Computed values

Q: What does DFT-r2SCAN give for AuEr2 in No. 62?
A: The elastic constant (C44) is 37.8 GPa, the elastic constant (C55) is 14.5 GPa and the elastic constant (C66) is 36.7 GPa.